First-principles data

r²SCAN+rVV10 predicts that C10H20MgO12 [P-1] has a B_0 of 26 GPa.
r2SCAN predicts that Mg3Ag4Ga [R-3m] has a B_0 of 77 GPa.